| crystal | system | method | remark | harmonic frequency ω of the band's lowest-frequency mode [cm-1] | ω_harm (highest mode of the band) [cm-1] |
|---|---|---|---|---|---|
| α-cristobalite SiO2(101) surface with 4.9 NH2/nm² | band of the C-C stretch of CH3 bonded to C (mixed with the N-C stretch of CH2 bonded to C and N; the lower in wavenumber of 2 such; 2 modes per cell) at the reacting site after the step N-H* + Hf(NEtMe)4 → N-Hf(NEtMe)3* + HNEtMe, in-plane cell area of 1.6 nm² | r2SCAN+rVV10 | such values missed their lab check in r2SCAN+rVV10; one of several forms of this termination; the product may have lower forms | 879 | 886 |